Simulation summary

Within DFT (r2SCAN), PrTaO4 [P21/c] is found to have a depth of the hole polaron level of 1.91 eV and a self-trapped hole (STH) binding energy of 0.67 eV. Within DFT (r2SCAN), CoNi7Ge8 [P-1] is found to have a bulk modulus of 153 GPa. Interstitial Ga in cubic CdS [F-43m] was studied in r²SCAN, against HSE06's band edges, where its distance of the deepest charge transition level from the closer band edge equals 0.80 eV. Pr6GeN4 [Cmcm] was studied in DFT (r2SCAN), where its shear modulus G equals 59 GPa and its Young's modulus equals 148 GPa.